formula; space group; case; theory; remark; result
CaZn2Al2; I4/mmm; neutral Ca-on-Al antisite, 25-atom cell; PBEsol; -; density of states within about 0.4 eV of the Fermi energy 0.372 states/eV per atom
ScMoC2(11-20); P63/mmc, hexagonal; 4.7 Å film; PBEsol; -; electron work function 3.9 eV
Mg2RuH6(111); Fm-3m, cubic; 7.6 Å film; BLYP; -; CBM depth below vacuum 1.8 eV
WSiO4; I41md; -; r2SCAN; -; formation enthalpy -2.3 eV/atom
ilmenite NiTiO3; R-3; Ta substituting for Ni, 1 in 8; r2SCAN+rVV10; not the ground state; "computed largest energy gap near the Fermi level 1.742 eV; computed energy gap between occupied and unoccupied states 0.000 eV"
Ta2W(0001); P-3m1, trigonal; 8.5 Å film; optB88-vdW; doubtful: it includes the strain energy of another functional's geometry; γ_surf 3.0 J/m^2
Cr5P4; I4/m, tetragonal; -; HSE06; -; density of states within about 0.4 eV of the Fermi energy 0.344 states/eV per atom
Sc3Mn2PdGe3(010); Amm2, orthorhombic; 5.6 Å film; HSE03; "not the ground state; doubtful: it includes the strain energy of another functional's geometry"; γ_surf 1.7 J/m^2
CrIr3; Pm-3m, cubic; palladium substituting for chromium, 1 in 8; MS-B86bl; -; "density of states within about 0.4 eV of the Fermi energy 0.783 states/eV per atom; spin polarization near EF 18.09 %; net spin magnetic moment per cell 8.421 μB; maximum local spin moment 2.087 μB"
MgIrP(010); P21/c, monoclinic; 10.3 Å film; r2SCAN+SOC; doubtful: it includes the strain energy of another functional's geometry; γ_surf 1.5 J/m^2
Ru2IrO6; P-3m1; (10-10) surface, 11.9 Å film; r2SCAN; -; density of states within about 0.2 eV of the Fermi energy 0.365 states/eV per atom
Ru8Al15Sb; C2, monoclinic; -; LDA; -; maximum local spin moment 0.000 μB